- SrMgCu₂Zn₂ in P3̄m1: PBEsol (remark: without LO-TO splitting) highest Γ-point phonon frequency 256 cm-1
- HfZrPb in P4/nmm, on the lattice of HfZrSn: MACE-MPA-0 (machine-learned potential) (remark: without LO-TO splitting) highest Γ-point phonon frequency 172 cm-1
- MoIr3 in P63/mmc, +2.4% biaxial strain in the (11-20) plane, other dimensions held: PET-MAD-S 1.6 (machine-learned potential) (remark: without LO-TO splitting) highest Γ-point phonon frequency 179 cm-1
- PN₂F₅ in P1, at p = 3 GPa: HSE06+D3(BJ) (remark: without LO-TO splitting) highest Γ-point phonon frequency 2482 cm-1